Computed values

When CoMn2V3(PO4)6 (P1) is calculated with r2SCAN+U, the elastic constant (C11) is 194 GPa, the elastic constant (C12) is 102 GPa, the elastic constant (C13) is 97.9 GPa, the elastic constant (C22) is 203 GPa, the elastic constant (C23) is 96.3 GPa and the elastic constant (C33) is 213 GPa.
We ran DFT-r2SCAN on Sc4Zr (I4/m) and found that its volume is 24.5 Å³ per atom.
We ran DFT-r2SCAN on Rh2PdPt (P4mm) and found that its unscreened plasma energy of free electrons is 6.72 eV, its least unscreened plasma energy over polarisations is 6.06 eV, its lowest plasmon is 8.39 eV, its plasmonic quality −ε1/ε2 at 633 nm is 1.1, its sunlight absorbed by an opaque piece is 18 % and its daylight through a 10 nm film is 13 %.
When C26H24Cl2CoN8O10S2 (P-1) is calculated with r2SCAN+rVV10, the magnetisation is 0.047 T.
We ran DFT-r2SCAN on Ra2As6O11 (P1) and found that its volume is 17.6 Å³ per atom.
We ran DFT-HSE06 on Na2Zn(SO4)2·4H2O (P21/c) and found that its calculated least direct gap is 7.02 eV and its calculated band gap with spin-orbit coupling is 6.92 eV.
We ran DFT-r2SCAN on Ti8Si (I4/mmm) and found that its absorption of a small sphere in water (400 to 700 nm) is 14 μm²/μm³ and its absorption of a small sphere in water (700 to 1350 nm) is 5.0 μm²/μm³.
When Ba3Ga2O6 (I4/mmm) is calculated with DFT-HSE06, the calculated least direct gap is 2.94 eV and the calculated band gap with spin-orbit coupling is 2.42 eV.